PBEsol run on TiBi2AlO6 in No. 148, +2.4% biaxial strain in the (0001) plane, other dimensions held finished: mean nearest-neighbour distance = 2.061 angstrom, minimum first-shell coordination distance d_min of Ti = 2.049 angstrom, maximum distance from Ti to its first-shell neighbors = 2.049 angstrom